Simulation summary

The etch step (*Si)(*SiH)2Si• + CH2F2(g) → (*Si)(*SiH)2SiF + CH2F(g) (the dangling bond taking F from CH2F2) on Si(110), with one H on each top Si atom (1.25 nm² cell) was studied in transition-state theory on r2SCAN+rVV10 (remark: this method missed its lab check on barriers; semilocal DFT tends to lower or remove radicals' barriers), where its base-10 logarithm of the reaction rate in s⁻¹ per unoccupied site, starting from the gaseous reactant at 1 Torr and 25 °C equals -10.3, its base-10 logarithm of the reaction rate in s⁻¹ per unoccupied site, starting from the gaseous reactant at 1 Torr and 250 °C equals -4.6, its base-10 logarithm of the reaction rate in s⁻¹ per unoccupied site, starting from the gaseous reactant at 1 Torr and 600 °C equals -1.3, its log₁₀ of the surface reaction rate constant k (s⁻¹) from the adsorbed state at 25 °C equals -2.3 and its log₁₀ of the surface reaction rate constant k (s⁻¹) from the adsorbed state at 250 °C equals 4.0. a NiAl bicrystal (CsCl structure type) with Ni atoms replaced by W at its Σ9 (221)[11̄0] symmetric tilt boundary (GB solute coverage = 4.06 atoms nm⁻²) was studied in LAK + Landauer transport (remark: the same calculation in r2SCAN missed its lab check on pure metals' clean boundaries; a lower structure may exist; may not be converged), where its segregation-induced change in GB specific resistance equals 0.24 fΩ m², its AR equals 1.42 fΩ m², its average reflection probability R equals 60.1 % and its Landauer conductance per unit cross-sectional area equals 0.4230 ×10¹⁵ S/m². Within r2SCAN, cleavage along a (0001) plane decorated with H interstitials in Ru (elemental ruthenium) (P6₃/mmc) (7.9 H atoms/nm² (1 per 2 primitive in-plane cells), charge-neutral supercell, cleavage plane between atomic layers 2.13 Å apart, H in the crystal prior to cleavage) is found to have a Bader charge on H of -0.22 e, a d_min(H-Ru) of 1.942 Å and an expansion perpendicular to the sheet of 0.04 Å. O*-assisted removal of acac from adsorbed Mo(acac) on Mo(111), leaving Mo* and adsorbed CH₃C(O)₂CHC(CH₃)O (acac: acetylacetonate) was studied in RPBE//rev-vdW-DF2 (remark: the saddle is only one stage's, and another may be higher; DFT didn't follow the whole path), where its ΔE‡ from the separately adsorbed reactants equals 1.48 eV. Within PBEsol ΔSCF on r2SCAN+rVV10 geometries, a C atom (in C2H6N; bonded to 3 H and N; one of 2 alike) of the adsorbed product of the step Sn(NMe2)4 → Sn(NMe2)3* + NMe2* on bare, unpassivated (1̄11) surface of the monoclinic polymorph of HfO₂ (θ = 0.76 nm⁻²) (remark: not checked against measurements; the product may have lower forms) is found to have a carbon 1s binding energy minus that of carbon bonded to 3 hydrogen atoms and one nitrogen atom in gaseous Sn(NMe2)4 of -0.96 eV. Within LAK with a full core hole on r2SCAN geometries, an O atom (neighbours In at 2.06 Å (which has 5 O), In at 2.10 Å (5 O), In at 2.17 Å (5 O); 2.54 Å from the defect) at an O vacancy (charge 0; the missing O was bonded to 3 In and 1 Ga; nearest metals Ga at 1.5 Å, In at 2.2 Å, In at 2.2 Å, In at 2.8 Å and In at 3.6 Å) in amorphous In-Ga-Zn oxide (In:Ga:Zn = 10:1:1) (1 eV broadening, energy scale calibrated to ZnO's measured peak) (remark: not checked against measurements; a learned potential made the glass; the structure isn't a minimum in HSE06; includes a lasting rearrangement of the glass) is found to have an O K-edge absorption cross section at the 1st of 4 peaks of 0.77 Mb, an O K-edge absorption cross section at the 2nd of 4 peaks of 0.68 Mb, an O K-edge XANES peak cross-section (peak 3 of 4) of 0.60 Mb and an O K-edge NEXAFS peak height (absolute cross section, 4th of 4 peaks) of 0.37 Mb. the reaction Ir(EtCp)* → Ir* + (EtCp)* on Ir(211) was studied in harmonic transition-state theory on RPBE//rev-vdW-DF2 (remark: an adsorbate's ring lies on the surface, and has nearly left its metal; the saddle has no imaginary mode on a rigid slab; the barrier may be too low, as DFT didn't follow the whole path; a much lower path may exist), where its log10 kf(200 °C) in s⁻¹ equals -1.0, its log10 kf(300 °C) in s⁻¹ equals 1.5 and its log10 kf(400 °C) in s⁻¹ equals 3.3. Within rev-vdW-DF2, the elementary step HCOOH* → HCOO* + H* on CH₂CHCH₂-covered Rh(211) with 2.8 preadsorbed CH₂CHCH₂ per nm² (periodic surface cell of 1.07 square nanometres) (remark: not checked against measurements) is found to have a reaction energy for separately adsorbed reactants and products of -0.82 eV. Within r2SCAN, an O atom (bonded to 2 Ga and 1 Zn; 3.61 Å from the defect) at an O vacancy (charge 0; the missing O was bonded to 1 Ga and 3 Zn; nearest metals Ga at 1.4 Å, Zn at 2.0 Å, Zn at 2.4 Å, Zn at 2.5 Å and Ga at 3.4 Å) in amorphous gallium-zinc oxide (1:2 Ga:Zn) (remark: such values missed their lab check; a learned potential made the glass; includes a lasting rearrangement of the glass) is found to have a C_Q(¹⁷O) of 5.93 MHz and a quadrupolar asymmetry parameter ηQ of 0.37. Within DD-PBE0 on HSE06 geometries, Ti on the Ga site (Ti_{Ga}) in zincblende gallium monoarsenide (F4̄3m) (charge 0, spin 1/2, about D2d symmetry, nucleus: Ga with 4 As at 2.45 to 2.46 Å, 4.01 Å from the atom with the most spin, mean of 4 alike) (remark: the isotropic part lacks core polarization) is found to have an isotropic hyperfine parameter a(⁶⁹Ga) of 0.92 MHz and an anisotropic part (A∥ − a_iso)/2 of the ⁶⁹Ga hyperfine interaction of -0.70 MHz. Within CCSD(T)//ωB97X-D3(BJ), the metathesis reaction NbI₅ + BCl₃ → NbClI₄ + BCl₂I in the gas phase (remark: not checked against measurements) is found to have a ΔHr(T = 298 K) of 22.6 kJ/mol. the reaction SiH4* → SiH3* + H* on Ni/Si-terminated NiSi(111) precovered with 1.7 CH2CHCH2 per nm² (1.16 nm² cell) was studied in harmonic transition-state theory on rev-vdW-DF2 (remark: this method missed its lab check on clean surfaces' barriers), where its log10 kb (s⁻¹ per site, unit coverages) at 300 °C equals 1.0 and its log10 of the reactive sticking probability at 300 °C, assuming no blocking by the layer equals -1.4. Within r2SCAN + harmonic transition-state theory, H migration by the interstitial mechanism in NiSi2 (Fm-3m) (no tunneling) (remark: not checked against measurements; most of the impurity would be trapped at vacancies, so a measured diffusivity would be lower; reaching this path from the most stable site may cost more) is found to have a log10 of the diffusion coefficient in m²/s at 100 °C of -9.0, a log10 of the diffusion coefficient in m²/s at 400 °C of -7.9, a log10 of the diffusion coefficient in m²/s at 800 °C of -7.6, an apparent activation energy of the diffusion coefficient at 400 °C of 0.13 eV and a log10 D0 (D0 in m²/s, T = 400 °C) of -6.9. Within ωB97M-V//ωB97X-D3(BJ), gaseous Hf(OMe)3(OSiMe3) (name: trimethoxo(trimethylsiloxo)hafnium) (remark: the ion is at best metastable) is found to have a Hf 5d weight in the excess-electron MO of the relaxed anion of 46 %, a Hf 6s weight in the excess-electron MO of the relaxed anion of 34 %, an O 2p weight in the excess-electron MO of the relaxed anion of 5 %, a share of the attached electron's orbital in the relaxed anion not accounted for by the isolated atoms' occupied shells of 10 % and a root-mean-square (RMS) radius of the orbital occupied by the extra electron in the geometry-optimized anion of 2.0 Å. Within r2SCAN, migration of the Mn interstitial in 3C-carborundum (path: the lowest for long-range travel, charge +1) (remark: a change of spin could lower the barrier; not checked against measurements) is found to have a migration energy of 2.42 eV, an activation volume for migration (positive when the barrier increases with pressure) of 7.7 Å3, a strain derivative of the migration barrier for biaxial strain in the (001) plane (tensile positive), minimum over orientations of -161 meV/%, a biaxial strain sensitivity of the activation energy for migration, (001) plane, tension positive, signed maximum over orientations of -127 meV/%, a minimum strain derivative of the migration barrier over orientations, uniaxial stress along [110] (tensile strain positive) of -202 meV/% and a highest change in migration barrier per unit tensile strain over all orientations, uniaxial stress along [110] of 31 meV/%. Within HSE06 on r2SCAN+rVV10 geometries, germanium-doped wurtzite ZnO (4.17% of the cation sites) with 4.17% compensating cation vacancies (zero pressure, one Zn₄₄Ge₂O₄₈ SQS) (remark: this method missed its lab check) is found to have a calculated E_gap (counting any defect levels) of 2.3 eV.